{"formula": "Pd-Pt-In compound Pd6PtIn", "sg": "#12", "xc": "r2SCAN", "net magnetization [μB per atom]": 0.0}
{"formula": "ScGeSe", "sg": "P-3m1", "xc": "r2SCAN+rVV10", "net magnetization [μB per atom]": 0.0}
{"formula": "cesium copper magnesium sulfide CsCuMgS2", "sg": "#119", "xc": "HSE06", "net magnetization [μB per atom]": 0.0}
{"formula": "samarium molybdenum carbide Sm2Mo2C3", "sg": "#14", "xc": "r2SCAN", "remark": "4f moments left out", "net magnetization [μB per atom]": 0.0}
{"formula": "LiMg24Ni7O32", "sg": "P4/mmm", "xc": "r2SCAN+U", "net magnetization [μB per atom]": 0.0}
{"formula": "La-Zr-In compound La3ZrIn12", "sg": "#123", "xc": "r2SCAN", "net magnetization [μB per atom]": 0.0}
{"formula": "MgHgSi2As4", "sg": "#121", "xc": "r2SCAN+rVV10", "net magnetization [μB per atom]": 0.0}
{"formula": "NaGaSiO4", "sg": "#33", "xc": "r2SCAN", "net magnetization [μB per atom]": 0.0}
{"formula": "Ba2CdO3", "sg": "C2/c", "xc": "r2SCAN", "net magnetization [μB per atom]": 0.0}
{"formula": "SbAsTeSe2", "sg": "R3m", "xc": "r2SCAN+rVV10", "net magnetization [μB per atom]": 0.0}
{"formula": "niobium chromium carbide Nb2Cr2C3", "sg": "#12", "xc": "r2SCAN+rVV10", "net magnetization [μB per atom]": 0.0}
{"formula": "CaMnSi2O6", "sg": "#15", "xc": "r2SCAN+U", "net magnetization [μB per atom]": 0.0}
{"formula": "Mg2VN3", "sg": "Cmc21", "xc": "r2SCAN+rVV10", "net magnetization [μB per atom]": 0.0}
{"formula": "CuFeO(PO4)", "sg": "#62", "xc": "r2SCAN+U", "net magnetization [μB per atom]": 0.0}
{"formula": "Ba16CeHf7O32", "sg": "P4/mmm", "xc": "PBE0", "net magnetization [μB per atom]": 0.0}
{"formula": "GdHBrF", "sg": "#166", "xc": "r2SCAN+rVV10", "net magnetization [μB per atom]": 0.0}